First-principles data

formula & space group & case & functional & remark & result \\
\hline
Hf2MnRh & P4/mmm & (110) surface, 4.5 Å film & PBEsol+DMFT & - & largest lasting moment of a d shell in the paramagnet 1.676 μB; largest instantaneous moment of a d shell 2.501 μB; mass enhancement of the quasiparticles 2.409 \\
Mn4Si3Ge & R3 & - & PBEsol+DMFT & - & largest lasting moment of a d shell in the paramagnet 0.776 μB; largest instantaneous moment of a d shell 2.015 μB; mass enhancement of the quasiparticles 1.900 \\
Ca2Fe2Ge2N & No. 12 & (010)-oriented surface, 5.9 Å film & PBEsol+DMFT & - & largest lasting moment of a d shell in the paramagnet 1.825 μB; largest instantaneous moment of a d shell 2.342 μB \\
Rh2MoO6 & No. 136 & (001)-oriented surface, 4.5 Å film & PBEsol+DMFT & - & largest lasting moment of a d shell in the paramagnet 0.050 μB; largest instantaneous moment of a d shell 1.554 μB \\
Mg2RhCoSb2 & No. 72 & - & PBEsol+DMFT & - & largest lasting moment of a d shell in the paramagnet 0.632 μB; largest instantaneous moment of a d shell 1.440 μB; mass enhancement of the quasiparticles 1.822 \\
L12 VPt3 & - & - & PBEsol+DMFT & - & largest lasting moment of a d shell in the paramagnet 1.349 μB; largest instantaneous moment of a d shell 2.217 μB \\
CaRhGeSi2 & I4mm & (100) surface, 4.2 Å film & PBEsol+DMFT & - & largest lasting moment of a d shell in the paramagnet 0.055 μB; largest instantaneous moment of a d shell 1.134 μB; mass enhancement of the quasiparticles 1.037 \\
NiZnAs & No. 129 & - & PBEsol+DMFT & - & largest lasting moment of a d shell in the paramagnet 0.056 μB; largest instantaneous moment of a d shell 0.950 μB; mass enhancement of the quasiparticles 1.204 \\
MnI2O6 & P21 & N substituting for O (site 6 of 6), 8.33% N & PBEsol+DMFT & not the ground state & largest lasting moment of a d shell in the paramagnet 4.802 μB; largest instantaneous moment of a d shell 4.823 μB \\
ordered Hf0.5Ti1.5C & No. 164 & - & PBEsol+DMFT & - & largest lasting moment of a d shell in the paramagnet 0.111 μB; largest instantaneous moment of a d shell 1.552 μB \\
KNiCl3 (potassium nickel trichloride) & No. 12 & - & PBEsol+DMFT & - & largest lasting moment of a d shell in the paramagnet 1.895 μB; largest instantaneous moment of a d shell 1.925 μB \\
Co9B2Si4 & I-42m & - & PBEsol+DMFT & - & largest lasting moment of a d shell in the paramagnet 0.240 μB; largest instantaneous moment of a d shell 1.397 μB \\